Calculations on TbRhSi₃ (space group I4mm, no. 107) (under biaxial strain of +1.5% in the (001) plane, other dimensions fixed) with DFT-PBE yield an average nearest-neighbour interatomic distance of 2.513 Å, a shortest Si–neighbor distance in the first coordination shell of 2.353 Å and a largest Si–ligand distance in the first coordination shell of 2.586 Å.
Calculations on TaVO₅ (space group Cmmm, no. 65) (at the lattice parameters of TaNbO₅) with DFT-PBE yield an average nearest-neighbour interatomic distance of 1.901 Å and a ⟨d⟩ from the V site to its 5 NNs of 1.901 Å.
Calculations on a sheet of GaSe (ε_biax = +0.75% in plane) with DFT-r2SCAN yield an average nearest-neighbour interatomic distance of 2.457 Å, a vertical height h between the lowest and highest atoms of 4.731 Å, a shortest Ga–neighbor distance in the first coordination shell of 2.441 Å and a largest Ga–ligand distance in the first coordination shell of 2.472 Å.
With DFT-PBE, we obtain for ordered Ge₀.₅Si₀.₅O₂ (space group I4̄, no. 82) (-3% strain along the [100] axis, no transverse cell relaxation) an average nearest-neighbour interatomic distance of 1.655 Å, a shortest Ge–neighbor distance in the first coordination shell of 1.753 Å and a largest Ge–ligand distance in the first coordination shell of 1.757 Å.
Calculations on NbVGa₆ (space group C2/m, no. 12) ([100]–[010] shear strain: +6.75%) with DFT (LDA) yield an average nearest-neighbour interatomic distance of 2.558 Å and a shortest Ga–neighbor distance in the first coordination shell of 2.530 Å.
Calculations on HfVO₄ (space group Pc, no. 7) (under biaxial strain of +1.5% in the (010) plane, other dimensions fixed) with DFT-PBEsol yield an average nearest-neighbour interatomic distance of 1.911 Å, a shortest Hf–neighbor distance in the first coordination shell of 2.043 Å and a largest Hf–ligand distance in the first coordination shell of 2.271 Å.
With DFT-PBE, we obtain for a sheet of WMoS4 (-1.5% biaxial strain in its plane) an average nearest-neighbour interatomic distance of 2.405 Å, a vertical height h between the lowest and highest atoms of 3.168 Å, a shortest Mo–neighbor distance in the first coordination shell of 2.405 Å and a largest Mo–ligand distance in the first coordination shell of 2.410 Å.
Calculations on ScTaPd₂Ge₂ (space group R3m, no. 160) (at the lattice parameters of ScTaPd₂Sn₂) with DFT-PBE yield an average nearest-neighbour interatomic distance of 2.662 Å and a mean first-shell distance at the Ge site of 2.918 Å.
Calculations on ordered In₀.₇₅Ga₀.₂₅Te (space group I422, no. 97) (under biaxial strain of +3% in the (001) plane, other dimensions fixed) with DFT-r2SCAN yield an average nearest-neighbour interatomic distance of 3.027 Å, a shortest Te–neighbor distance in the first coordination shell of 2.838 Å and a largest Te–ligand distance in the first coordination shell of 2.838 Å.
Calculations on In2GeSiO7 (space group Cm) (+2% biaxial strain in the (001) plane, other dimensions held) with DFT-PBEsol yield an average nearest-neighbour interatomic distance of 1.775 Å, a shortest Si–neighbor distance in the first coordination shell of 1.621 Å and a largest Si–ligand distance in the first coordination shell of 1.664 Å.
Calculations on TlPbBr3 (space group Pm-3m) (on the lattice of KPbBr3) with DFT-PBEsol yield an average nearest-neighbour interatomic distance of 3.174 Å and a ⟨d⟩ from the Tl site to its 12 NNs of 4.145 Å.
With DFT-PBEsol, we obtain for Ge2CN4 (space group Aea2) (on the lattice of Si2CN4) an average nearest-neighbour interatomic distance of 1.562 Å.